Crystal; Case; Method; Remark; Result
bare monoclinic HfO₂(1̄11); reaction SiMe3Cl → SiMe3* + Cl* (dissociative adsorption), 1.31 nm² cell; ωB97M-V//r2SCAN+rVV10; "r2SCAN+rVV10 missed its lab check on barriers; a lower path may exist; the product has a lower form"; barrier for the reverse reaction 1.86 eV
(110) surface of silicon with every outermost atom terminated by a single hydrogen atom; "etch step (*Si)SiF3 + HCl(g) → *SiH + SiClF3(g) (HCl breaking the last Si-Si back bond; once the site has reacted with 2 HF), 1.25 nm² cell"; rev-vdW-DF2//r2SCAN+rVV10; "r2SCAN+rVV10 missed its lab check on barriers; a lower path may exist; may include the relief of strain in an etched pit"; backward barrier from the surface-bound products 4.56 eV
missing oxygen atom near the interface of o-Hf₀.₅Zr₀.₅O₂(100) on a-Al₂O₃; 0.1 Å into the orthorhombic Hf0.5Zr0.5O2 from interface 2, total charge +1, reaction: H in the O vacancy → the vacancy + H on a nearby anion; r²SCAN; "one path at one site in one model; the products have a lower arrangement; not checked against measurements"; reverse energy barrier 0.39 eV
Si dangling bond bonded to two O atoms and one Si atom near the interface between SiO₂ and Si(001) in model 2; 0.9 Å into the amorphous SiO2 from interface 1, total charge 0, reaction: Si-F → bare Si + F in a nearby bond; HSE; "one path at one site in one model; a route with other bond changes is lower; the end is hardly a minimum; not checked against measurements"; reverse energy barrier 0.00 eV
α-cristobalite SiO2(101) with 4.9 single silanols per nm²; "reaction O-SiMe3* + Zr(NMe2)4 → O-Zr(NMe2)3* + SiMe3(NMe2) (inhibitor's displacement; following O-H* + SiMe3(NMe2) → O-SiMe3* + HNMe2; the grafted Si is bonded to one O of the surface), 1.63 nm² cell"; HSE06-D3(BJ)//r2SCAN+rVV10; "not checked against measurements; a barrierless path may exist; other bonds change too; the saddle may be that of another motion"; backward barrier from the adsorbed products 2.18 eV
hydroxylated anatase TiO₂(001) with 4.7×10¹⁴ cm⁻² terminal OH groups; "reaction O-H* + (O)2Ti(NMe2)2* → (O)3Ti(NMe2)* + HNMe2 (later ligand exchange; following O-H* + Ti(NMe2)4 → O-Ti(NMe2)3* + HNMe2 and then O-H* + O-Ti(NMe2)3* → (O)2Ti(NMe2)2* + HNMe2; the grafted Ti is bonded to two O of the surface), 1.28 nm² cell"; RPBE//r2SCAN+rVV10; "r2SCAN+rVV10 missed its lab check on barriers; a lower path may exist; other bonds change too; the proton has already passed before the step; the starting fragment isn't quite the equation's"; "backward barrier from the adsorbed products 1.10 eV; overall kinetic barrier for reaction and desorption (largest cumulative climb between any state and a later one) 0.77 eV"
Ge(100)-(2×1), with one H on each dimer atom; "etch step (*Ge)GeF3 + HF(g) + NH3(g) → *GeH + GeF4(g) + NH3(g) (HF breaking the last Ge-Ge back bond, with NH3 as the proton's relay; once the site has reacted with 2 HF), 1.28 nm² cell"; r2SCAN+rVV10; "this method missed its lab check on barriers; a higher saddle may lie on the way; may include the relief of strain in an etched pit; the saddle covers only part of the step"; reverse activation barrier measured from an intermediate state 0.53 eV
•C≡Si_3 centre near the polar-face 4H-SiC/SiO₂ interface; 0.8 Å into the 4H-SiC from interface 2, the C face, (000-1), of 4H-SiC against SiO2, total charge 0, reaction: C-H + HCl → C-Cl + H2; HSE; "one path at one site in one model; the products have a lower arrangement; not checked against measurements"; reverse energy barrier 1.62 eV
wurtzite-phase ZnO(101̄0) carrying 3.0 terminal OH/nm², 3.0 bridging OH/nm² and 3.0 H₂O/nm²; reaction O-H* + Zr(NMe2)4 → O-Zr(NMe2)3* + HNMe2 (first ligand exchange), 1.34 nm² cell; rev-vdW-DF2//r2SCAN+rVV10; "r2SCAN+rVV10 missed its lab check on barriers; a barrierless path may exist; a higher saddle may lie on the way; a lower path may exist; the saddle covers only a later part of the step; the saddle covers only part of the step"; backward barrier from the adsorbed products 0.21 eV
β-phase Si₃N₄(0001) with surface group densities of 6.0 nm⁻² (NH₂) and 6.0 nm⁻² (NH); reaction N-H* + Si(nPr)Cl3 → N-Si(nPr)Cl2* + HCl (first ligand exchange), 1.50 nm² cell; RPBE//r2SCAN+rVV10; "r2SCAN+rVV10 missed its lab check on barriers; other bonds change too"; back-reaction barrier (largest minimum-to-saddle climb) 1.28 eV
clean GaP(110) surface; etch step CF4(g) → CF3 (near the surface, with no covalent bond to it) + F (on 1 Ga) (CF4 breaking its C-F bond), 1.25 nm² cell; rev-vdW-DF2//r2SCAN+rVV10; "not checked against measurements; a spin crossing wasn't calculated; its electronic state is in doubt"; reverse activation barrier, Ea,rev 0.02 eV
hydroxylated alpha-Al₂O₃ (0001) surface with 15.3 bridging OH groups per square nanometre; reaction O-H* + SiMe3(OEt) → O-SiMe3* + EtOH (first ligand exchange), 1.37 nm² cell; RPBE//r2SCAN+rVV10; r2SCAN+rVV10 missed its lab check on barriers; back-reaction barrier (largest minimum-to-saddle climb) 0.04 eV
adsorbate-free GaN(101̄0) at an in-plane lattice strain of −1.5%; "reaction NH3(g) → NH2* + H* (dissociative adsorption; NH2 goes to the Ga atom and H to the N atom) at two bonded surface atoms (bare Ga and bare N), 1.28 nm² cell"; RPBE//r2SCAN+rVV10; "r2SCAN+rVV10 missed its lab check on barriers; a state may be no true minimum"; barrier for the reverse reaction 1.15 eV
pristine GaSb(110); "etch step *Ga + *SbH2 + HCl(g) → *Ga-Cl + SbH3(g) (HCl turning SbH2 into SbH3; once the site has reacted with 2 HCl), 1.58 nm² cell"; rev-vdW-DF2//r2SCAN+rVV10; "not checked against measurements; a higher saddle may lie on the way; the saddle covers only a later part of the step; the saddle covers only part of the step"; backward barrier from the surface-bound products 0.14 eV
Si₀.₅Ge₀.₅(100)-2×1 capped with one F per dimer atom; "etch step (*Ge)GeF3 + *Ge-F → *Ge + *Ge + GeF4(g) (GeF4 leaving, with a neighbour's F; once the site has reacted with 2 F2), 1.22 nm² cell"; rev-vdW-DF2//r2SCAN+rVV10; "r2SCAN+rVV10 missed its lab check on barriers; a higher saddle may lie on the way; one random arrangement of the alloy; the saddle covers only a later part of the step; the saddle covers only part of the step"; backward barrier from the adsorbed product state 0.45 eV
bare Ru(0001); reaction RuCp2 → Ru(C5H5)* + C5H5* (dissociative adsorption), 1.01 nm² cell; RPBE//r2SCAN+rVV10; "r2SCAN+rVV10 missed its lab check on barriers; a higher saddle may lie on the way; crowded by its periodic images; the saddle covers only a later part of the step; the saddle covers only part of the step; the saddle may be that of another motion"; barrier for the reverse reaction 0.71 eV